Task: estimate the RPBE//r2SCAN+rVV10 result for (ethylcyclopentadienyl)(pyrrolyl)ruthenium adsorbed on pristine Co(0001) (0.84 nm² of surface per supercell) (remark: not checked against measurements; crowded by its periodic images; the adsorbed molecule has a nearly broken bond).
Answer: energy change on adsorption of the intact molecule (negative if bound) -0.18 eV

Q: What does a collision-limit estimate on ωB97M-V//PBE0-D3(BJ) with Lindemann falloff give for the gas-phase reaction Ir(CH2CHCHCH2)Cp → IrCp + CH2CHCHCH2 (remark: not checked against measurements; the products need a change of spin)?
A: The decadic logarithm of the maximum rate coefficient in s⁻¹ at 300 °C in 100 Pa of N₂ is -20.2.